Simulation summary

Ba₂Ca₄AlPb (P1̄) / r2SCAN meta-GGA / mean density of states in a window of roughly ±0.4 eV centred on EF 0.716 states/eV per atom / E_mix (ref. BaCa₂Al and BaCa₂Pb, both Cmcm) 1.483 meV atom⁻¹
BiSbO₃ (P2₁) / SevenNet-0 (machine-learned potential) / incompressibility 24 GPa